First-principles data

Crystal, Method, Remark, "Vibrational specific heat (harmonic, T = 100 K) [kJ/(kg K)]", "Vibrational specific heat (harmonic, T = 150 K) [kJ/(kg K)]", "Vibrational specific heat (harmonic, T = 200 K) [kJ/(kg K)]", "Vibrational specific heat (harmonic, T = 250 K) [kJ/(kg K)]", "Vibrational specific heat (harmonic, T = 300 K) [kJ/(kg K)]", "Vibrational specific heat (harmonic, T = 400 K) [kJ/(kg K)]"
amorphous Bi46W40Te14 oxide, r2SCAN+rVV10, a learned potential made the glass, 0.146, 0.194, 0.229, 0.256, 0.275, 0.302